Computed values

[r²SCAN+rVV10] single Pt atom on suspended 1H-MoS2 monolayer with a nearest opposite-face pair of S vacancies at 6% biaxial tension, where it lands: net Bader charge of Pt = -0.81 e, shortest Pt–Mo interatomic distance = 2.40 Å